Computed values

Ir4MnY2Si3 (space group No. 115) by r2SCAN meta-GGA -> DOS(E_F) (with SOC) 0.43 per eV per atom, cohesion energy calculated with SO coupling 6.14 eV/atom
TiThRa2O6 (space group No. 225) by r2SCAN meta-GGA -> mean Ra Bader volume 25.7 Å³, mean Th Bader volume 17.0 Å³, mean Ti Bader volume 7.0 Å³, mean O Bader volume 14.0 Å³
CdAsBr (space group P21/m) by r2SCAN+rVV10 -> V/N 28.7 Å^3/atom
GaTl2K3Br6 (space group No. 12) by r2SCAN+rVV10 -> electron m* (∥ b) 0.38 m0, electron effective mass m_e* at 23° to [101] 0.40 m0, electron effective mass m_e* at 19° to [10−1] 0.80 m0
Ni3TeSe (space group P21/m) by HSE06 hybrid DFT -> maximum magnitude of the atomic-sphere moment μ(Ni) 0.83 μB, maximum magnitude of the atomic-sphere moment μ(Se) 0.11 μB
ZnRh2Ca3 (space group No. 167) by r2SCAN meta-GGA -> formation energy per atom -0.36 eV/atom
PbAg2GeS4 (space group No. 40) by r2SCAN meta-GGA -> ΔE(VB1–VB2) 0.00 eV
Pb3Ba9N2 (space group No. 164) by r2SCAN meta-GGA -> (ρλ)_max (worst transport axis) 187 ×10⁻¹⁶ Ω m²